SevenNet-0 (machine-learned potential) predicts that C15 ZrV₂ has a frequency of the lowest Γ-point optical mode (negative values denote imaginary frequencies) of 40.25 cm⁻¹.
GGA-PBEsol gives a sheet of PtSe a frequency of the lowest Γ-point optical mode (negative values denote imaginary frequencies) of 107.0 cm⁻¹.
PET-OMAD-S (machine-learned potential) predicts that InGaS2 (Pmn21) has a frequency of the lowest Γ-point optical mode (negative values denote imaginary frequencies) of 47.26 cm⁻¹.
PET-OMat-S+D3(BJ) (machine-learned potential) predicts that Hg₂ZnS₃ (I4̄m2, No. 119) has a frequency of the lowest Γ-point optical mode (negative values denote imaginary frequencies) of 20.55 cm⁻¹.
LDA predicts that CuAu-ordered Ga2AsSb (P-4m2) has a frequency of the lowest Γ-point optical mode (negative values denote imaginary frequencies) of 60.29 cm⁻¹.
SevenNet-0 (machine-learned potential) predicts that MoCo₂Al (P4/mmm, No. 123) has a frequency of the lowest Γ-point optical mode (negative values denote imaginary frequencies) of 64.01 cm⁻¹.
MACE-MPA-0 (machine-learned potential) predicts that Pt₅PdGe₂Si (Amm2, No. 38) has a frequency of the lowest Γ-point optical mode (negative values denote imaginary frequencies) of 46.06 cm⁻¹.
SevenNet-l3i5 (machine-learned potential) gives BaHgSe₂ (R3̄m, No. 166) a frequency of the lowest Γ-point optical mode (negative values denote imaginary frequencies) of 44.08 cm⁻¹.
MACE-MPA-0 (machine-learned potential) predicts that EuTiO₂S (P4/mmm, No. 123) has a frequency of the lowest Γ-point optical mode (negative values denote imaginary frequencies) of -192.8 cm⁻¹.
GFN1-xTB (tight binding) predicts that VTiCN (P4/mmm) has a frequency of the lowest Γ-point optical mode (negative values denote imaginary frequencies) of 234.6 cm⁻¹.
GGA-PBEsol gives La₂ScAlO₆ (R3̄, No. 148) (-0.8% equibiaxial strain in (0001)) a frequency of the lowest Γ-point optical mode (negative values denote imaginary frequencies) of -46.91 cm⁻¹, a mean electronic dielectric constant ε_∞ of 4.986, a n_∞ (orientational average) of 2.233 and a double refraction (n_e − n_o) of -0.064.
MACE-MPA-0 (machine-learned potential) gives CoCu₂ (I4/mmm, No. 139) a frequency of the lowest Γ-point optical mode (negative values denote imaginary frequencies) of 137.2 cm⁻¹.
PET-OMat-S (machine-learned potential) predicts that Ca2BVO6 (R3) has a frequency of the lowest Γ-point optical mode (negative values denote imaginary frequencies) of 115.7 cm⁻¹.
PET-OMAD-S (machine-learned potential) gives In6GaAlAs8 (Pm) a frequency of the lowest Γ-point optical mode (negative values denote imaginary frequencies) of 34.49 cm⁻¹.
r²SCAN predicts that In₆SbAs₂P₃ (P31m, No. 157) (+2% equibiaxial strain in (0001)) has a frequency of the lowest Γ-point optical mode (negative values denote imaginary frequencies) of 44.93 cm⁻¹.
GGA-PBE gives LaNbO4 (I41/a) a frequency of the lowest Γ-point optical mode (negative values denote imaginary frequencies) of 90.08 cm⁻¹.